| formula | symmetry | method | optical reflectivity R at 450 nm [%] | optical reflectivity R at 550 nm [%] | optical reflectivity R at 633 nm [%] | optical reflectivity R at 650 nm [%] |
|---|---|---|---|---|---|---|
| Y2CuGe6 | Amm2 | DFT (r2SCAN) | 60 | 62 | 64 | 64 |
| Y2PtAuIn4 | #38 | DFT (r2SCAN) | 54 | 56 | 59 | 59 |
| Pd3BBi | Pm-3m | DFT (r2SCAN) | 61 | 55 | 41 | 39 |
| Rh2Al | Cmcm | DFT (r2SCAN) | 57 | 61 | 66 | 66 |
| Ca3Pt9GeB2 | #164 | DFT (r2SCAN) | 53 | 62 | 58 | 58 |
| Ca7Mg6Si14 | #191 | DFT (r2SCAN) | 51 | 43 | 43 | 43 |
| Hf4C2BiS | #187 | DFT (r2SCAN) | 46 | 54 | 57 | 57 |
| MnIrZn2 | #139 | DFT (r2SCAN) | 57 | 51 | 48 | 48 |
| Sr2CuZn2 | C2/m | DFT (r2SCAN) | 62 | 69 | 69 | 70 |
| Rh4GaSi3 | #146 | DFT (r2SCAN) | 51 | 44 | 40 | 40 |
| Sc6Pd5Al | Cmmm | DFT (r2SCAN) | 30 | 39 | 51 | 53 |
| TaNb6Pt | #38 | DFT (r2SCAN) | 56 | 65 | 68 | 68 |
| ZrNb3 | #71 | DFT (r2SCAN) | 53 | 54 | 60 | 63 |
| LaPdSn2 | #63 | DFT (r2SCAN) | 47 | 48 | 50 | 51 |
| Y4MgRuCu2 | #166 | DFT (r2SCAN) | 48 | 48 | 50 | 50 |
| Cu2AuZn2 | #127 | DFT (r2SCAN) | 66 | 63 | 60 | 61 |